Computed values

tetragonal ruthenium(IV) oxide in P4_2/mnm, rutile-type structure, in tension along [100], other stresses relaxed; DFT-r2SCAN (remark: run without spin, though a magnetic state lies lower at the highest stress); minimum eigenvalue of the acoustic tensor at 15% tensile strain: 60.8 GPa
cubic indium arsenide in F-43m, in shear on (001) along [100], other stresses relaxed; DFT-r2SCAN; minimum eigenvalue of the acoustic tensor at 28% shear strain: 3.0 GPa